First-principles data

With rev-vdW-DF2, we obtain for an ordered monolayer of the sulfonic acid C12H26O3S (R-SO3H → RSO3* + ½ H2, R = dodecyl) on bare (100)-oriented copper surface (5.26 molecules/nm², 2 per cell) (remark: this kind of calculation missed its lab check; such changes were mostly too negative) a ΔΦ of -1.50 eV.